Task: estimate the rev-vdW-DF2 result for a 2D slab of α-mercury(I) molybdate (space group C2/c, No. 15) (2-layer-thick film).
Answer: hole mass (harmonic mean over directions) 0.911 m_e

Task: estimate the PBE+D3(BJ) result for a 2D slab of β-gallium monoselenide (1-layer).
Answer: mean distance to the nearest neighbour 2.461 Å, height between the outermost atoms 4.809 Å and lattice constant a 3.770 Å